Calculated properties

Calculations on Ba3Fe4Ni2As6 in C2/m with r2SCAN yield a formation energy of -0.70 eV/atom.
With r2SCANh, we obtain for Li3Al3Se4S2 in Pna21 a formation energy of -1.37 eV/atom.
With r2SCAN, we obtain for MnNi<sub>3</sub>Be<sub>2</sub> in P4/mmm a formation energy of -0.40 eV/atom.
Calculations on rubidium hexaiodotellurate in Fm-3m with r2SCAN yield a formation energy of -0.89 eV/atom.